[LDA] tetragonal TiAl2Ge (titanium aluminum germanide) (space group I-4m2): B0 = 119 GPa
[r²SCAN+rVV10] Ag4CuAl2F12 (space group P-1): B0 = 73 GPa
[r2SCAN] MnFe6Co (space group R-3m): B0 = 166 GPa
[r2SCAN] monoclinic Er3Ru2GaGe2 (erbium ruthenium gallium germanide) (space group C2/m): B0 = 110 GPa
[r²SCAN+rVV10] tetragonal CsIr4Al3Sb (cesium iridium aluminum antimonide) (space group P4/nmm): B0 = 56 GPa
[r2SCAN] W5Si6 (space group I4/mmm): B0 = 251 GPa
[r2SCAN] triclinic intermetallic Pd2PtCu4 (space group P-1): B0 = 183 GPa
[r2SCAN] cubic BaTcO3 (barium technetium oxide) (space group Pm-3m): B0 = 179 GPa
[r²SCAN+U+rVV10] monoclinic NaNi2AlO6 (sodium nickel aluminum oxide) (space group C2/m): B0 = 82 GPa
[r2SCAN] Ru2MnGe (space group Fm-3m): B0 = 237 GPa
[r2SCAN] hexagonal Sc2Zr7N10 (scandium zirconium nitride) (space group P63/mmc): B0 = 225 GPa
[r²SCAN+U] low-temperature tetragonal La2NiO4: B0 = 137 GPa